Computed values

When *Al(C2H5)3F → *Al(C2H5)3 + *F on the Al/Rh-terminated RhAl(110) facet is calculated with rev-vdW-DF2, the Al-F separation at the saddle point for the dissociating bond is 2.76 Å, the absolute value of the transition-state imaginary frequency, frozen slab is 52 1/cm, the q_Bader(ads) at the TS is -0.37 e and the ZPVE correction to the forward barrier height is 0.00 eV.